DFT results

monoclinic RbNb2PS10 [#7]; r²SCAN; C11: 17.6 GPa; C12: 6.4 GPa; C13: 15.1 GPa; C22: 16.9 GPa; C23: 9.2 GPa; C33: 77.7 GPa
NaZnPO4 [P21/c]; r²SCAN; C11: 77.9 GPa; C12: 34.1 GPa; C13: 43.8 GPa; C22: 64.4 GPa; C23: 44.4 GPa; C33: 97.2 GPa
MgCu8In3 [R3m]; r²SCAN; C11: 191 GPa; C12: 84.9 GPa; C13: 76.8 GPa; C33: 191 GPa; C44: 43.0 GPa; C14: -6.8 GPa
trigonal RbKZn2Sb2 [#164]; r2SCAN+rVV10; C11: 89.9 GPa; C12: 26.1 GPa; C13: 9.2 GPa; C33: 34.9 GPa; C44: 14.4 GPa; C14: 0.9 GPa
NiIrSe4 [P2/m]; r2SCAN+rVV10; C44: 41.0 GPa; C55: 15.6 GPa; C66: 24.2 GPa; C15: 5.7 GPa; C25: -4.4 GPa; C35: 19.7 GPa
hexagonal Co3GaGe2 [#191]; r²SCAN; C11: 266 GPa; C12: 99.3 GPa; C13: 64.7 GPa; C33: 321 GPa; C44: 82.2 GPa
orthorhombic Fe2CoPd3 [#65]; r²SCAN; C11: 226 GPa; C12: 165 GPa; C13: 146 GPa; C22: 213 GPa; C23: 143 GPa; C33: 270 GPa
C16H12N2O2 [P-1]; r2SCAN+rVV10; C24: -8.9 GPa; C25: 0.2 GPa; C26: 3.4 GPa; C34: -5.3 GPa; C35: 3.6 GPa; C36: -2.7 GPa